Computed values

| compound | symmetry | system | theory | result | experiment |
|---|---|---|---|---|---|
| rock-salt ScN | Fm-3m | +0.75% shear strain between [001] and [110] | HSE06 | calculated band gap 0.90 eV | unstrained ScN (Fm-3m): band gap 0.9 eV |
| monoclinic tantalum molybdenum nitride TaMo3N4 | P2/m | - | PET-OMAD-S (machine-learned potential) | formation energy per atom -0.76 eV per atom | - |
| tetragonal Ta-Ir-Co compound TaIrCo2 | P4/mmm | - | PBEsol | lattice constant a 3.721 Å; c 3.666 Å; mass density 16.06 g/cc; average nearest-neighbor distance 2.612 Å; distance from cobalt to the closest atom in its first coordination shell 2.612 Å; longest Co bond length in the first coordination shell 2.631 Å | - |
| TiNiSi2 | P4/mmm | +3% biaxial strain in the (001) plane, other dimensions held | PBEsol | lowest optical phonon frequency at Γ (imaginary shown as negative) 59.78 cm-1 | - |
| orthorhombic Sn2GeSi | Pmm2 | +2% biaxial strain in (001), no Poisson relaxation | LDA | average nearest-neighbor distance 2.565 Å; distance from silicon to the closest atom in its first coordination shell 2.498 Å; longest Si bond length in the first coordination shell 2.614 Å | - |
| Fe4SnSi3 | R3 | - | PBEsol | mass density 7.332 g/cc; average nearest-neighbor distance 2.327 Å; lattice constant a 6.408 Å; c 8.147 Å; average Sn-site bond length (13 nearest neighbors) 2.679 Å | - |
| MnNi4 | R-3m | - | MEAM (force field) | C44 67.00 GPa; isotropic Poisson ratio (VRH) 0.305; aggregate compressional wave velocity VP 5.689 km/s; polycrystalline transverse sound velocity 3.013 km/s; θD from the mean sound velocity 447.7 K | - |
| trigonal InVS2Se2 | P3m1 | - | LDA | net magnetic moment μ 0.11 Bohr magnetons per atom | - |